Cr2CAs (R-3m, No. 166)
functional: r2SCAN meta-GGA
average spin moment per Cr atom including induced moments: 2.15 μB

TiMnPtGa (F-43m, No. 216)
functional: r2SCAN meta-GGA
average spin moment per Mn atom including induced moments: 3.29 μB

V2MnFe (P4/mmm)
functional: r2SCAN meta-GGA
remark: may be wrong, to judge by measurements
average spin moment per V atom including induced moments: 2.18 μB
average spin moment per Mn atom including induced moments: 2.89 μB
average spin moment per Fe atom including induced moments: 2.47 μB

SrVTeO6 (P312, No. 149)
functional: r2SCAN meta-GGA
average spin moment per V atom including induced moments: 1 μB

SrCoTeO5 (C2/c, No. 15)
functional: r²SCAN+U
average spin moment per Co atom including induced moments: 3 μB

ordered inverse spinel Mg2MnO4
functional: r²SCAN+U
average spin moment per Mn atom including induced moments: 3 μB

TlMnSbTe3 (P21/m, No. 11)
functional: r2SCAN meta-GGA
average spin moment per Mn atom including induced moments: 4.82 μB

Mn2InCr3Se8 (R-3m, No. 166)
functional: r2SCAN meta-GGA
average spin moment per Mn atom including induced moments: 5 μB
average spin moment per Cr atom including induced moments: 3 μB

ScTi2 (Cmcm, No. 63)
functional: r2SCAN meta-GGA
remark: With all its spins parallel, the crystal lies 15 meV per spin above this order in r2SCAN, which is far less than in the model. So its spins don't follow the model, and none of these values can be relied on
average spin moment per Ti atom including induced moments: 0.65 μB

C16H16CuN4O8 (P-1, No. 2)
functional: r²SCAN+rVV10
average spin moment per Cu atom including induced moments: 1 μB

CsPbCrF6 (Imma, No. 74)
functional: r²SCAN+U
average spin moment per Cr atom including induced moments: 3 μB

NiRuIr4 (Pmmm, No. 47)
functional: r2SCAN meta-GGA
average spin moment per Ni atom including induced moments: 0.41 μB

CrPa2O7 (R-3m, No. 166)
functional: r2SCAN meta-GGA
average spin moment per Cr atom including induced moments: 2 μB

K3BiNi2O6 (C2/m, No. 12)
functional: r²SCAN+U
average spin moment per Ni atom including induced moments: 2 μB

Zr6VSb2 (P-62m, No. 189)
functional: r2SCAN meta-GGA
remark: With all its spins parallel, the crystal lies 15 meV per spin above this order in r2SCAN, which is far less than in the model. So its spins don't follow the model, and none of these values can be relied on
average spin moment per V atom including induced moments: 1.46 μB

LaCoGaN (P4/nmm, No. 129)
functional: r2SCAN meta-GGA
remark: With all its spins parallel, the crystal lies 1.1 meV per spin above this order in r2SCAN, which is far less than in the model. So its spins don't follow the model, and none of these values can be relied on
average spin moment per Co atom including induced moments: 0.43 μB

Ca2Fe2O7 (Fd-3m, No. 227)
functional: r2SCAN meta-GGA
average spin moment per Fe atom including induced moments: 2.98 μB

Sc4TiPd5 (P4/mmm, No. 123)
functional: r2SCAN meta-GGA
average spin moment per Ti atom including induced moments: 0.87 μB

ZnCrRhO4 (Imma)
functional: r²SCAN+U
average spin moment per Cr atom including induced moments: 3 μB

RbPbCrF6 (P3, No. 143)
functional: r²SCAN+U
average spin moment per Cr atom including induced moments: 3 μB

EuCo2As2 (I4/mmm, No. 139)
functional: r²SCAN+U
average spin moment per Eu atom including induced moments: 7.1 μB
average spin moment per Co atom including induced moments: 0.86 μB

MnIn2Se3S (P1, No. 1)
functional: r²SCAN+rVV10
average spin moment per Mn atom including induced moments: 5 μB

KLiMn2Si4O12 (C2/m, No. 12)
functional: r²SCAN+U
average spin moment per Mn atom including induced moments: 4 μB

Sc2Co3Al (R-3m, No. 166)
functional: r2SCAN meta-GGA
average spin moment per Co atom including induced moments: 1.21 μB

Co2RhIrSe8 (P2/m, No. 10)
functional: r2SCAN meta-GGA
average spin moment per Co atom including induced moments: 1.8 μB

BaMnPF (P4/nmm, No. 129)
functional: r2SCAN meta-GGA
average spin moment per Mn atom including induced moments: 4.48 μB

Mn2VO6 (P42/mnm, No. 136)
functional: r²SCAN+U
average spin moment per Mn atom including induced moments: 3 μB
average spin moment per V atom including induced moments: 1 μB

V4SiSb2 (I4/mcm, No. 140)
functional: r2SCAN meta-GGA
remark: With all its spins parallel, the crystal lies 89 meV per spin above this order in r2SCAN, which is far less than in the model. So its spins don't follow the model, and none of these values can be relied on
average spin moment per V atom including induced moments: 1.59 μB

Ba2GdPaO6 (C2/m, No. 12)
functional: r2SCAN meta-GGA
average spin moment per Gd atom including induced moments: 7 μB

CaGdCuS3 (Cmcm, No. 63)
functional: r2SCAN meta-GGA
average spin moment per Gd atom including induced moments: 7 μB

TlCr4VS8 (Cm, No. 8)
functional: r2SCAN meta-GGA
average spin moment per V atom including induced moments: 2 μB

KGdTe4 (P4/nbm, No. 125)
functional: r²SCAN+rVV10
average spin moment per Gd atom including induced moments: 7 μB